Simulation summary

* WZnAl2 (I4/mmm), interstitial H: r²SCAN binding energy (BE) of one additional H atom -0.76 eV, relaxation volume of one H interstitial 2.8 Å^3, ΔM_tot of the cell on adding one H atom 0.00 μB
* Sc2FeAl8 (No. 123), hydrogen interstitial (H_i): r²SCAN (remark: in a cell of 22 atoms) binding energy (BE) of one additional H atom -0.14 eV, relaxation volume of one H interstitial 0.4 Å^3